First-principles data

- Ru(PF2)2(PF3)* fragmentation step giving Ru(PF2)2* + PF3* on an Ru(0001) slab: r2SCAN+rVV10//rev-vdW-DF2 (remark: the same calculation in rev-vdW-DF2 missed its lab check; a ligand is bound by another atom than usual) ETS − EIS, with the adsorbed reactant as initial state 0.54 eV
- H transfer from adsorbed Mo(N(CH3)2)4 to the surface to form Mo(CH3NCH2)(N(CH3)2)3* + H* on Mo(110) already covered with 4.6 O atoms/nm², 1.75 nm² surface supercell: optB88-vdW//rev-vdW-DF2 (remark: the same calculation in rev-vdW-DF2 missed its lab check on clean surfaces' barriers) ETS − EIS, with the adsorbed reactant as initial state 0.53 eV, apparent activation energy relative to the gas-phase reactant -3.06 eV, change in transition-state energy from the clean surface, with both energies relative to the gas 0.47 eV